compound & symmetry & theory & bulk modulus B$_{0}$ [GPa] \\
\hline
RuPt$_{3}$Ni$_{2}$ & P3m1, #156 & PBEsol & 267 \\
AgO & P4$_{2}$/mmc, #131 & PBEsol & 122 \\
Sr4Sb2O & I4mm & r2SCAN & 42 \\
Ta2HfAsP2 & Amm2 & PET-MAD-S 1.6 (machine-learned potential) & 156 \\
LiSi$_{2}$P$_{3}$ & Imm2, #44 & PBEsol & 67 \\
Al$_{3}$BN$_{2}$P$_{2}$ & P$\bar{4}$m2, #115 & PBEsol & 151 \\
MgHgZn2Se4 & R3m & PET-OMat-S (machine-learned potential) & 48 \\
Al5P3NSb & R3m & PET-OMat-S (machine-learned potential) & 76 \\
Bi2Cl2I3Br & P1 & PET-OMat-S+D3(BJ) (machine-learned potential) & 10 \\
MgLi$_{2}$SnS$_{4}$ & I$\bar{4}$2m, #121 & MACE-MPA-0 (machine-learned potential) & 37 \\
InGa2Al2P5 & Imm2 & PBEsol & 81 \\
AlB$_{2}$P$_{2}$Sb & P3m1, #156 & PET-MAD-S 1.6 (machine-learned potential) & 101 \\